Computed values

According to RPBE on r²SCAN geometries, a single interstitial Nb atom in a-Ru<sub>46</sub>W<sub>28</sub>N<sub>26</sub> (largest interstitial voids as initial sites, relaxed, arithmetic mean over sites) (remark: not checked against measurements; a learned potential made the glass; the glass settled further at some sites; an estimate, as the glass settled further at some sites) has a formation energy in the Nb-rich limit (bulk Nb reference) of -0.57 eV. According to HSE, a pair made of strontium on the hafnium site and zirconium on the hafnium site (SrHf–ZrHf) in monoclinic HfO<sub>2</sub> (charge -1, spin 1/2, about C1 symmetry, nucleus: Sr with 7 O at 2.28 to 2.48 Å, part of the defect, 2.37 Å from the atom with the most spin) (remark: the isotropic part lacks core polarization) has an a<sub>iso</sub>(⁸⁷Sr) of -17.1 MHz and a ⁸⁷Sr anisotropic hyperfine coupling b (A∥ = a + 2b) of -5.60 MHz. According to harmonic transition-state theory on optB88-vdW//rev-vdW-DF2, the reaction Cu(CF3C(O)CC(CF3)O)(hfac)* → Cu(hfac)* + CF3C(O)CC(CF3)O* on Al/Cu-terminated θ-CuAl2(101) (hfac: hexafluoroacetylacetonate) (remark: the same calculation in rev-vdW-DF2 missed its lab check on barriers) has a log10 of the backward rate constant in site⁻¹ s⁻¹ at 300 °C and unit coverages of -3.1. According to HSE, near-interface Fe_In in an a-HfO<sub>2</sub>/a-In<sub>3</sub>GaZn<sub>2</sub>O<sub>8</sub> stack (layer: amorphous In<sub>3</sub>GaZn<sub>2</sub>O<sub>8</sub>, distance from interface 2: 0.7 Å, bonded atoms: 6 O) (remark: one site in one model; includes a wider rearrangement of the stack) has an effective correlation energy U_eff at charge state 0 of 1.59 eV. According to r²SCAN+rVV10, an O atom (in C3H9OSi; bonded to C and Si; accepting an H bond from O) of the adsorbed product of the step O-H* + SiHMe(OEt)2 → O-SiHMe(OEt)* + EtOH on a-SiO<sub>2</sub> functionalized with OH at 4.1 groups/nm² (surface concentration Γ = 0.69 nm⁻²) (remark: one small patch, and a learned potential made the glass; the surface is metastable, as it has a lower form; the product may have lower forms) has a bond length d(O-C) of 1.45 angstrom, a bond length d(O-Si) of 1.66 angstrom, a H···acceptor distance of the hydrogen bond accepted from O of 1.70 angstrom and a height h above the top non-H atom of the adsorbate-free slab of 0.1 angstrom. According to TASK, V_O near the HfO<sub>2</sub>/Ge(001) interface (0.4 Å into the amorphous HfO2 from interface 1, the upper (001) face of Ge against HfO2, at a site bonded to 2 Ge + 1 Hf) (remark: one site in one model; one charge is only metastable; the same calculation in HSE06 missed its lab check) has an ε(0/-2) − E<sub>VBM</sub>, Ge of 0.80 eV. According to LAK on r²SCAN geometries, a Zn atom (bonded to 4 O; 2.23 Å from the defect) at interstitial H (charge +1; as a hydroxyl; nearest metals Zn at 2.2 Å, Zn at 2.3 Å, Zn at 2.5 Å, Zn at 2.8 Å and Zn at 2.9 Å) in amorphous In-Zn-O with In:Zn = 1:5 (remark: such values missed their lab check; a learned potential made the glass; the sign means little, as η is near 1) has a ⁶⁷Zn quadrupolar coupling constant C_Q of -20.2 MHz. At the r²SCAN+rVV10 level, an interstitial nickel atom (Ni<sub>i</sub>) in gamma-InSe (space group R3m) shows a d<sub>min</sub>(Ni–Se), q = +1 of 2.46 angstrom. At the RPBE on r²SCAN+rVV10 geometries level, a shorted capacitor of polar (Pca21) Hf0.5Zr0.5O2 (001) between Si-ended CoSi2(001) electrodes (8 cation planes thick, ordered alloy, fluorite-type CoSi2 strained to fit the film, abrupt single-domain model, polarization counted from cubic fluorite, with 1/2 O added and 1/2 H added for each outermost cation at its top interface, polarized toward the top interface) (remark: not checked against measurements; the electrode is strained by up to 5.1%; an electrode reconstructed; includes any change in the interface's reconstruction) shows a reaction energy for hydroxylating the stoichiometric interface from O<sub>2</sub> and H<sub>2</sub> at 0 K, uncorrected of -3.15 eV per OH added. At the HSE level, a pair made of beryllium on a lattice site and beryllium on a lattice site (BeC–BeC) in C (space group Fd-3m) (charge state 0, S = 1, approximately C_3v symmetry) shows a total spin population on the Be atoms of 0.19 electrons and a total spin population on the C atoms of 1.81 electrons. According to DFT-LDA, La,P co-doped antipolar orthorhombic Pbca Hf<sub>0.5</sub>Zr<sub>0.5</sub>O<sub>2</sub> with 6.25% La and 6.25% P on the cation sites (cell and ions relaxed to zero stress, single Hf<sub>14</sub>Zr<sub>14</sub>La<sub>2</sub>P<sub>2</sub>O<sub>64</sub> SQS cell) (remark: not checked against measurements) has a calculated energy band gap (counting any defect levels) of 3.50 eV. At the r²SCAN+rVV10 level, an F atom (bonded to C; F-C 1.30 Å; one of 2 alike) of intact adsorbed hexafluorobutadiene on bare β-Si3N4(0001) (coverage 0.67 per nm²) (remark: the surface is metastable, as it has a lower form; at best metastable, as a reacted form is lower) shows a height h above the top non-H atom of the adsorbate-free slab of 4.1 angstrom. At the r²SCAN+rVV10 level, Zn_6 on Si(111) terminated with 1 ML CH<sub>3</sub>, counted as one CH<sub>3</sub> per top Si atom (unreacted adsorbed state) (remark: this method missed its lab check; may include a change of the surface itself; a larger cell may hold a lower, longer shape) shows an E(heaped or upright) − E(flat-lying) of -0.18 eV. At the ωB97M-V/SMD//B3LYP-D4 level, the aqueous cleavage of the Ge-O bond of Ge(GeH3)3-OGeH3 (a cluster model of germanium's native oxide) by HF (3 further explicit waters, etchant at 1 mol/L, associative path) (remark: this method missed its lab check; rough, as its top isn't a saddle) shows a Gibbs free energy of activation ΔG‡ at 25 °C for the greatest climb from the reactants or any previously reached minimum of 66.9 kJ mol⁻¹, a decadic logarithm of the Eyring–Polanyi rate per bond in s⁻¹ at 25 °C with etchant at 1 mol dm⁻³ of 1.1 and a log k<sub>2</sub> (Eyring, per bond, k<sub>2</sub> in M⁻¹ s⁻¹, 25 °C, infinite dilution) of 1.1. According to HSE06 on r²SCAN geometries, an O atom (bonded to 2 In and 2 Ga at 1.85 to 2.39 Å) in amorphous phase of In-Ga-Zn-O with 2:1:1 cation stoichiometry (quenched structure 8, no defects) (remark: such values missed their lab check; a learned potential made the glass) has a C_Q(¹⁷O) of -3.13 MHz. According to ωB97X-V, the transition state of the gas-phase addition MoO2(acac)2 + SiH4 → Mo(SiH3O)(acac)2(OH) (singlet path; acac: acetylacetonate) has an imaginary frequency magnitude of 1350 1/cm, a Mo–Si distance for the extra bond between the two reactants of 3.34 angstrom, a Mayer bond index of the additional Mo–Si bond joining the two reactants of 0.25, a Mo–H distance for the extra bond between the two reactants of 2.41 angstrom, a Mayer bond index of the additional Mo–H bond joining the two reactants of 0.13 and a net Hirshfeld charge on the first reactant moiety of 0.07 e.